Calculated properties

- Al4Ti3O12 (R-3): LAK calculated direct gap E_g,dir 3.451 eV
- C10H16N2O2 (P-1), at 1.5 GPa: HSE06+D3(BJ) calculated direct gap E_g,dir 4.131 eV
- SrCuInS3 (Cmcm), -1% uniaxial strain along [001]: HSE06 hybrid DFT calculated direct gap E_g,dir 1.603 eV
- C4H4Br2 (P-1): GW (G₀W₀@r2SCAN) calculated direct gap E_g,dir 5.530 eV
- C12H12Te4 (C2/m), pressure: 4.5 GPa: HSE06+D3 calculated direct gap E_g,dir 0.771 eV
- C16H16N2O4 (P-1): mTASK calculated direct gap E_g,dir 4.584 eV
- C5FeO5 (C2/c): DD-PBE0 calculated direct gap E_g,dir 6.906 eV
- calcium silicofluoride (R-3): EV93 calculated direct gap E_g,dir 7.803 eV